Calculations on YCr2Si2 (I4/mmm) with r2SCAN+rVV10 yield a formation energy of -0.57 eV per atom.
With r2SCAN+rVV10, we obtain for RbNaTiO$_{3}$ (C2/c) a formation energy of -2.71 eV per atom.
Calculations on BeB$_{3}$O$_{5}$F (Pc) with DFT-r2SCAN yield a formation energy of -2.64 eV per atom.
Calculations on SiI2F2 (P21/m) with r2SCAN+D4 yield a formation energy of -1.85 eV per atom.
With r2SCAN+U, we obtain for BaNi$_{2}$F$_{6}$ (P-31m) a formation energy of -2.93 eV per atom.
With r2SCAN+rVV10, we obtain for CaNbSe$_{2}$ (P-1) a formation energy of -1.38 eV per atom.
Calculations on ScHfW$_{6}$N$_{2}$ (P4mm) with DFT-r2SCAN yield a formation energy of -0.70 eV per atom.
With r2SCAN+rVV10, we obtain for KMnTe$_{2}$ (I-4m2) a formation energy of -0.72 eV per atom.
With r2SCANh, we obtain for ordered Rb$_{0.5}$Li$_{0.5}$LuO$_{2}$ (P-6m2) a formation energy of -3.01 eV per atom.
With DFT-r2SCAN, we obtain for U$_{2}$WC$_{3}$ (P6$_{3}$/mmc) a formation energy of -0.26 eV per atom.
With r2SCAN+D4, we obtain for P4Se2S2 (C2/c) a formation energy of -0.09 eV per atom.
Calculations on ordered Cs$_{1.5}$KNa$_{0.5}$Sb (P2/m) with DFT-PBE yield a formation energy of -0.41 eV per atom.
Calculations on RbMnFeS$_{3}$ (C222$_{1}$) with DFT-r2SCAN yield a formation energy of -1.02 eV per atom.
Calculations on palladium(IV) fluoride (PdF$_{4}$) (Cmce) with DFT-r2SCAN yield a formation energy of -1.28 eV per atom.
Calculations on ordered Hf$_{0.5}$Ti$_{0.5}$Ni$_{3}$ (P6$_{3}$/mmc) with DFT-r2SCAN yield a formation energy of -0.46 eV per atom.
With DFT-HSE06, we obtain for CuSi$_{2}$N$_{3}$ (Cmc2$_{1}$) a formation energy of -0.82 eV per atom.